Calculations on Al7C3N3 (P63mc) with r2SCAN meta-GGA yield a shear modulus G of 113 GPa and an elastic modulus (E) of 281 GPa.
With r2SCAN meta-GGA, we obtain for a BaS4Tb2(001) slab (Pnma, orthorhombic) a specific surface energy of 0.67 J/m2.
Calculations on ordered CoAs0.25P0.75 (P2_1/m, monoclinic) with r2SCAN meta-GGA yield a shear modulus G of 108 GPa and an elastic modulus (E) of 271 GPa.
With r²SCAN+rVV10, we obtain for As4Hg3I2O12 (C2/m, monoclinic) a ρ_calc of 6.74 g/cm³, a decomposition energy (negative if stable) of 17 meV per atom and a cohesive energy (E_coh) of 3.49 eV per atom.
With r²SCAN+rVV10, we obtain for Ag4Ti3S8 (P3m1) a formation energy from the elements of -0.84 eV per atom.
Calculations on W4(N2)(N3Br)(N3)22 (P1) with HSE06+D3 yield a magnetic moment of 0.00 Bohr magnetons per atom.
Calculations on an Al2Be15P32Si15(111) slab (P-4, tetragonal) with r2SCAN meta-GGA (remark: may be polar) yield a specific surface energy of 1.47 J/m2.
Calculations on O6P2Pt (C2/c, monoclinic) with r2SCAN meta-GGA yield a theoretical direct band gap of 1.28 eV and a theoretical fundamental gap including spin–orbit effects of 1.26 eV.
Calculations on the (103) surface of CuAu2 (I4/mmm) with r2SCAN meta-GGA yield a specific surface energy of 1.03 J/m2.
Calculations on an AlCuMn2O6(111) slab (Ibca, orthorhombic) with r²SCAN+U (remark: with the H2O split) yield an E_ads(H2O) on a metal or metalloid ion of -1.27 eV.
With r2SCAN meta-GGA, we obtain for Ag2Se (Cmcm) a magnetic moment of 0.00 Bohr magnetons per atom.
With r²SCANh, we obtain for Ca23HgSb8(BO3)8 (P1) a theoretical fundamental gap including spin–orbit effects of 0.88 eV, a ρ_calc of 3.60 g/cm³ and a decomposition energy (negative if stable) of 53 meV per atom.